According to r2SCAN meta-GGA, Gd$_{2}$Re$_{3}$B$_{6}$ in C2/c has a magnetization M of 1.3 μB per atom.